DFT results

We ran PBEsol ΔSCF on r2SCAN+rVV10 geometries on a surface O atom (bonded to Si, and to Si of the adsorbate; 0.1 Å above the adsorbate-free surface's top heavy atom) beside the adsorbed product of the step O-SiHCl2* + NH3 → O-SiHCl(NH2)* + HCl (earlier: SiHCl3 binds at O-H and loses Cl as HCl) on (101) face of alpha-cristobalite SiO₂ carrying 4.9 hydroxyls per square nanometre as single silanols (coverage 0.61 per nm²) (remark: its lab check passed, but had no case like this; the product may have lower forms) and found that its BE(O 1s) relative to E_vac of the surface prior to adsorption (single-line experimental calibration) is 538.25 eV and its O 1s BE shift from the substrate signal is 0.31 eV.

We ran PBEsol ΔSCF on r2SCAN+rVV10 geometries on a surface O atom (bonded to H and Al, and to Hf of the adsorbate; donating an H bond to O; 0.1 Å above the adsorbate-free surface's top heavy atom) beside intact adsorbed Hf(NMe2)4 on (10-10)-oriented AlN whose outermost Al atoms each carry one OH and whose outermost N atoms each carry one H (coverage 1.08 per nm²) (remark: its lab check passed, but had no case like this; the surface is metastable, as it has a lower form; at best metastable, as a reacted form is lower) and found that its BE(O 1s) relative to E_vac of the surface prior to adsorption (single-line experimental calibration) is 536.21 eV.

When an O atom (bonded to 1 Mg at 2.06 Å and 3 Zr at 2.10 to 2.30 Å; bonded to the added Mg; 4.4 Å into the monoclinic ZrO2(010) from the electrode's outer plane) at Mg on Zr's site (3.2 Å into the monoclinic ZrO2(010) from the electrode's outer plane) in a stack of TiN(001)/monoclinic ZrO₂(010)/TiN(001) capacitor with excess oxygen (5.5 atoms/nm²) is calculated with r2SCAN ΔSCF (remark: atoms' shifts narrowly missed their lab check; one small model of the interface; includes a wider rearrangement of the stack; the oxide's binding energies are probably too high), the O 1s BE (vs. EF, calibrated to one measured line) is 530.66 eV.

We ran HSE06 ΔSCF on r2SCAN+rVV10 geometries on an O atom (in OH; bonded to H, and to 2 Si of the surface) of reacted H2O2 (split into 2 × OH (on Si)) on (100)-oriented Si₀.₅Ge₀.₅ in the 2×1 dimer reconstruction with one chemisorbed Cl at every dimer atom (coverage 0.82 per nm²) (remark: one random arrangement of the alloy; other products may be lower) and found that its BE(O 1s) relative to E_vac of the surface prior to adsorption (single-line experimental calibration) is 538.46 eV.

We ran PBEsol ΔSCF on r2SCAN+rVV10 geometries on a surface O atom (bonded to H and 3 Ta; 2.6 Å below the adsorbate-free surface's top heavy atom) beside the adsorbed product of the step O-H* + O-Ta(NtBu)(NEt2)2* → (O)2Ta(NtBu)(NEt2)* + HNEt2 (earlier: Ta(NtBu)(NEt2)3 binds at O-H and loses NEt2 as HNEt2) on amorphous Ta2O5 with 4.7 OH per nm² (coverage 0.79 per nm²) (remark: its lab check passed, but had no case like this; one small patch, and a learned potential made the glass; the surface is metastable, as it has a lower form; the product may have lower forms) and found that its BE(O 1s) relative to E_vac of the surface prior to adsorption (single-line experimental calibration) is 536.61 eV and its O 1s BE shift from the substrate signal is 1.27 eV.

We ran r2SCAN ΔSCF on r2SCAN+rVV10 geometries on a surface O atom (bonded to W of the adsorbate; 4.6 Å above the adsorbate-free surface's top heavy atom) beside reacted WCl6 (split into Cl5OW (with O from the slab, on Al) and Cl (on Al)) on bare α-Al2O3(0001) (coverage 0.73 per nm²) (remark: its lab check passed, but had no case like this; other products may be lower; less sure, as electrons probably drifted into a level that the hole pulls down) and found that its BE(O 1s) relative to E_vac of the surface prior to adsorption (single-line experimental calibration) is 537.09 eV, its O 1s BE shift from the substrate signal is 1.75 eV and its ΔBE_final(O 1s) vs. substrate peak is -1.22 eV.

We ran PBEsol ΔSCF on r2SCAN+rVV10 geometries on a surface O atom (bonded to 2 Ga, and to Ga of the adsorbate; 2.1 Å below the adsorbate-free surface's top heavy atom) beside the adsorbed product of the step O-GaMe2* → O-Ga(CH2)* + CH4 (earlier: GaMe3 binds at O-H and loses Me as CH4) on hydroxylated β-Ga2O3(010), with 5.8 terminal OH and 5.8 bridging OH per nm² (coverage 0.73 per nm²) (remark: its lab check passed, but had no case like this; the product may have lower forms) and found that its BE(O 1s) relative to E_vac of the surface prior to adsorption (single-line experimental calibration) is 535.93 eV and its O 1s BE shift from the substrate signal is 0.16 eV.

When a surface O atom (bonded to 4 La; 1.1 Å below the adsorbate-free surface's top heavy atom) beside reacted SiHCl3 (split into Cl2HSi (on La and O) and Cl (on La)) on bare hexagonal La2O3(0001) (coverage 0.83 per nm²) is calculated with PBEsol ΔSCF on r2SCAN+rVV10 geometries (remark: its lab check passed, but had no case like this; other products may be lower; a little less sure, as it converged slowly), the BE(O 1s) relative to E_vac of the surface prior to adsorption (single-line experimental calibration) is 533.24 eV.

We ran r2SCAN ΔSCF on r2SCAN+rVV10 geometries on an O atom (bonded to P, and to Ti of the surface) of intact adsorbed BuPO3H2 on hydroxyl-covered anatase TiO₂(001) with a terminal OH density of 4.7 × 10¹⁴ cm⁻² (coverage 0.78 per nm²) (remark: its lab check passed, but had no case like this; the real surface's full reconstruction is left out) and found that its BE(O 1s) relative to E_vac of the surface prior to adsorption (single-line experimental calibration) is 537.02 eV, its O 1s BE shift from the substrate signal is 1.36 eV, its O 1s XPS shift due to initial-state effects, measured from the substrate's own peak is 0.01 eV and its ΔBE_final(O 1s) vs. substrate peak is 1.35 eV.

When an O atom (in HO2; bonded to O, and to S of the surface) of reacted O3 (split into HO2 (with H from the slab, on S) and HOS (with SH from the slab, on Zn)) on zinc-blende ZnS(110) at 1 ML H₂S (one per top Zn), a third of it split into SH and H (coverage 0.82 per nm²) is calculated with r2SCAN ΔSCF on r2SCAN+rVV10 geometries (remark: its lab check passed, but had no case like this; the surface is metastable, as it has a lower form; other products may be lower; less sure, as electrons probably drifted into a level that the hole pulls down), the BE(O 1s) relative to E_vac of the surface prior to adsorption (single-line experimental calibration) is 539.44 eV.

When a surface O atom (bonded to H and Hf; 0.4 Å above the adsorbate-free surface's top heavy atom) beside intact adsorbed Ti(OMe)4 on hydroxylated monoclinic HfO2(-111), with 2.3 terminal OH and 2.3 bridging OH per nm² (coverage 0.76 per nm²) is calculated with PBEsol ΔSCF on r2SCAN+rVV10 geometries (remark: its lab check passed, but had no case like this; a bond of the surface opens), the BE(O 1s) relative to E_vac of the surface prior to adsorption (single-line experimental calibration) is 535.70 eV and the O 1s BE shift from the substrate signal is 0.35 eV.

We ran PBEsol ΔSCF on r2SCAN+rVV10 geometries on an O atom (in C6O5W; bonded to C, and to Ti of the surface; one of 2 alike) of reacted W(CO)6 (split into C6O5W (on Si and Ti) and O (on Si and Ti)) on clean C54-TiSi₂(001) (coverage 0.64 per nm²) (remark: its lab check passed, but had no case like this; the thin slab distorts; the surface is metastable, as it has a lower form; other products may be lower) and found that its O 1s binding energy (referenced to the Fermi level, calibrated to one measured line) is 533.08 eV.